DFT results

Task: estimate the r2SCAN result for a LiCu7Ga8O16(-1 2 2) slab (space group P1).
Answer: surface energy γ 1.0 J m-2